Simulation summary

The mean spectrum of 8 random O atoms in a-InGaZnO4 model prepared by cooling at 3 K/ps (defect-free, quenched sample 7, 1 eV broadening, energy scale calibrated to ZnO's measured peak) was studied in r²SCAN with half a core hole (remark: such values missed their lab check; a learned potential made the glass), where its oxygen K-edge photoabsorption onset (defined by σ reaching 0.25 Mb) equals 532.07 eV, its centroid energy of the O K-edge absorption spectrum between 528 and 548 eV equals 538.97 eV and its photon energy at the only peak of the oxygen K-edge X-ray absorption spectrum equals 536.0 eV.